Within LC-ωPBE-D3(BJ)/SMD//B3LYP-D4 with no outer waters, the aqueous conversion of [ZrCl(OH)2(H2O)3]⁺ (distorted octahedral, singlet) to [ZrCl(OH)2(H2O)4]⁺ (capped octahedral, singlet) (stoichiometry completed with H₂O(l)) (remark: not checked against measurements) is found to have a standard Gibbs energy change at 25 °C of 28.4 kJ/mol.
the gas-phase dissociation SiMe(CF3)⁻ → SiMe⁻ + CF3 was studied in ωB97M-V//ωB97X-D3(BJ) (remark: not checked against measurements), where its dissociation energy at 0 K equals 3.82 eV.
the aqueous cleavage of the Si-C bond of Si(OH)3-CH2NH2 (a cluster model of a low-k film, as made or after a plasma) by acid hydrolysis with H3O⁺ (3 extra explicit H2O, [etchant] = 1 M, associative pathway) was studied in ωB97M-V/SMD//B3LYP-D4 (remark: this method missed its lab check), where its gas-phase electronic part of the Gibbs energy barrier at 25 °C equals 133.9 kJ/mol, its continuum solvation part of the Gibbs energy barrier at 25 °C equals 29.2 kJ/mol, its zero-point part of the Gibbs energy barrier at 25 °C equals -5.9 kJ/mol, its thermal enthalpy part of the Gibbs energy barrier at 25 °C equals -3.4 kJ/mol and its entropic (-TΔS) part of the Gibbs energy barrier at 25 °C equals 5.9 kJ/mol.
Within PBEsol on HSE06 geometries, the mean line of the regular O atoms inside the amorphous Si2N2O in a stack of Si₂N₂O/Si(001) (remark: one small model of the interface) is found to have a standard deviation over atoms of the initial-state O 1s shift of 0.11 eV.